When a surface Cu atom (bonded to 9 Cu, and to Cl of the adsorbate; level with the adsorbate-free surface's top heavy atom; one of 6 alike) beside reacted Cl2 (split into 2 × Cl (on Cu)) on bare Cu(111) (coverage 1.14 per nm²) is calculated with r²SCAN on r²SCAN+rVV10 geometries (remark: other products may be lower), the ground-state QTAIM charge of Cu is 0.13 e, the atoms-in-molecules (AIM) charge on Cu with the core vacancy present and its charge counted is 0.63 e and the range of initial-state Cu 2p3/2 core-level shifts among like atoms (max − min) is 0.10 eV.